First-principles data

InGaZnO4 in a low-density amorphous state at 4.75 g/cm³, In atom (neighbours O at 2.10, 2.14, 2.27 and 2.44 Å; H at 1.78 Å; nearest metal Ga at 3.27 Å; 1.78 Å from the defect) at an O vacancy holding one H (charge -1; as H on metal; the missing O was bonded to 3 In; nearest metals In at 2.0 Å, In at 2.6 Å, In at 2.9 Å, Zn at 3.1 Å and In at 3.6 Å) by LAK ΔSCF on r2SCAN geometries (remark: not checked against measurements; a learned potential made the glass; metals trap two of the electrons, and in HSE06 such forms are almost never as stable as charge +1; without the cell's charged background, about 0.2 eV higher per unit of positive charge) => In 3d XPS binding energy shift vs. the mean over In atoms in the defect-free film 0.36 eV